DFT results

AgInBi (Imm2) was studied in PBEsol, where its density of electronic states g(E) within roughly 0.2 eV on either side of the Fermi level equals 0.435 states/eV per atom and its average Fermi velocity equals 9.280 10⁵ m/s. TaSb3O8F4 (Fmmm, #69) was studied in PBEsol, where its D_calc equals 5.259 g cm⁻³, its average nearest-neighbor distance ⟨dNN⟩ equals 1.935 Å, its lattice parameter a equals 7.874 Å, its cell length b equals 7.894 Å, its c-axis lattice parameter equals 15.24 Å and its mean bond length at the Ta site for 6-fold coordination equals 1.947 Å. a Cd2Zn3S5(11-20) slab (R3m, #160) (7.8 Å film) was studied in PBEsol, where its ionization potential equals 6.13 eV. Within r2SCAN+D3(BJ), Bi5SbTe6 (P3m1, #156) is found to have a theoretical occupied-unoccupied gap of 0.093 eV. Within PBEsol, Co4HfZrSi4 (Cmmm, #65) is found to have a density of electronic states g(E) within roughly 0.4 eV on either side of the Fermi level of 0.562 states/eV per atom. Within PBE, a t-zirconia(100) slab (10.8 Å film) is found to have an electron affinity (EA) of 2.27 eV. In the lab, ZrO2 (phase not stated) shows an electron affinity of 2.5 eV. Within PBE, a neutral tantalum-site vacancy in TaNbC2 (P3m1, #156) (36-atom cell) is found to have a density of electronic states g(E) within roughly 0.4 eV on either side of the Fermi level of 0.586 states/eV per atom. Nb2W2SSe7 (Pm, #6) was studied in GFN1-xTB (tight binding), where its density of electronic states g(E) within roughly 0.4 eV on either side of the Fermi level equals 0.545 states/eV per atom. Within MACE-MPA-0 (machine-learned potential), Ge2SnSiO8 (P-1, #2) is found to have a bulk modulus B of 213 GPa. Within PBE, a Pt2Al3(0001) slab (P-3m1, #164) (5.2 Å film) is found to have a vacuum work function of 4.41 eV. Germanium incorporated on the aluminum sublattice (5-fold site) in SrAl4 (I4/mmm, #139) (5% Ge) was studied in PBEsol, where its lattice parameter a equals 4.435 Å, its c-axis lattice parameter equals 11.08 Å, its doped-site bond distance d_avg, averaged over the 5 nearest neighbours equals 2.633 Å and its change in average atomic volume equals -0.285 %. Within HSE03, an InAl4P5(11-20) slab (R3m, #160) (7.8 Å film) is found to have an ionization potential of 6.00 eV. a rutile-type vanadium(II) fluoride(001) slab (4.9 Å film) was studied in PBE+U (remark: doubtful: it includes the strain energy of another functional's geometry), where its surface energy γ equals 1.11 J/m². a GaAlNP(11-20) slab (R3m, #160) (5.3 Å film) was studied in WC (remark: doubtful: it includes the strain energy of another functional's geometry), where its surface energy γ equals 0.90 J/m². a NaLiS2(010) slab (C2/m, #12) (4.6 Å film) was studied in PBE (remark: doubtful: it includes the strain energy of another functional's geometry), where its surface energy γ equals 0.31 J/m². Within optB88-vdW, MgZn4S3O2 (Imm2) (remark: doubtful: it includes the strain energy of another functional's geometry) is found to have a formation energy of -1.36 eV per atom.